According to r2SCAN on r2SCAN+rVV10 geometries, a surface Hf atom (bonded to 6 O, and to Xe of the adsorbate; 1.9 Å below the adsorbate-free surface's top heavy atom) beside reacted XeF2 (split into Xe (on Hf) and 2 × F (on Hf)) on hydroxylated monoclinic HfO2(-111), with 2.3 terminal OH and 2.3 bridging OH per nm² (coverage 0.76 per nm²) (remark: other products may be lower) has a ground-state QTAIM charge of Hf of 2.61 e and a Bader atomic charge q(Hf) in the core-hole final state, hole charge counted of 2.75 e.